TaNb₆Pd in I4/mmm, neutral Pd_Ta, supercell of 32 atoms
functional: DFT-PBEsol
near-Fermi-level density of states (DOS, window half-width ≈ 0.4 eV): 0.924 states/eV per atom

Co₅GaC₂ in Immm
functional: DFT-PBEsol
remark: not the ground state
theoretical bandgap energy: 0.00 eV

CdHgZn₂Te₄ in Pmm2
functional: DD-r²SCANH
theoretical widest band gap in the vicinity of the Fermi level: 1.486 eV
theoretical gap between the highest occupied and lowest unoccupied levels: 1.486 eV

(110)-oriented SrCaZnAs₂ surface in Cmc2₁, 8.2 Å thick
functional: DFT-PBEsol
ionization energy: 3.17 eV